First-principles data

| Crystal | Space group | System | Functional | Remark | Result |
|---|---|---|---|---|---|
| In6BiSb2Se3 | C2/m | - | PBEsol | - | K0 57 GPa |
| 6R-tantalum disulfide | - | germanium-on-sulfur substitution (Ge_S) (site 3 of 4), 1 out of 16 | vdW-DF2 | - | substitution energy E_sub 3.3 eV |
| Ti2Si | I4/mcm | - | r²SCAN | - | near-Fermi-level density of states (DOS, window half-width ≈ 0.4 eV) 0.557 states/eV per atom |
| Pd6Y2P3 | P31m | neutral phosphorus-on-palladium antisite (P_Pd) (10-fold site), 33-atom supercell, referenced to the pure elements | PBEsol | - | formation energy 0.4 eV |
| CuNiV2 | P4/mmm | (110) slab, t_film = 3.5 Å | r²SCAN | - | calculated Eg 0.0 eV |
| InCo2Y2 | C2/c | - | MACE-MPA-0 (machine-learned potential) | - | K0 74 GPa |
| ordered InTe0.5S0.5 | R3m | ultrathin sheet, number of layers: 3 | PET-MAD-S 1.6+D3(BJ) (machine-learned potential) | - | cleavage energy Ecl 0.3 J/m² |
| IrWNb6 | Amm2 | neutral hydrogen in an interstitial position (H_i), 32-atom supercell, referenced to the pure elements | r2SCAN+SOC | doubtful: it includes the strain energy of another functional's geometry | formation energy -0.1 eV |
| Zr2N2O | I4/mmm | (101) slab, t_film = 11.3 Å | r2SCAN+D3(BJ)-ATM | - | surface energy σ 1.2 J/m² |
| MoNbTaP3 | Cm | - | HSE06 | doubtful: it includes the strain energy of another functional's geometry | ΔEf -1.0 eV atom⁻¹ |
| Zn2Fr2Te3 | C2/m | (010) slab, t_film = 8.9 Å | HSE06 | - | avg. NN distance rNN 2.955 Å; distance between the top and bottom atomic planes of the slab 8.211 Å; minimum interatomic distance 2.594 Å |
| Ti5Se4 | I4/m | (001) surface, 3.4 Å film | r²SCAN | - | E_vac − E_VBM 3.8 eV |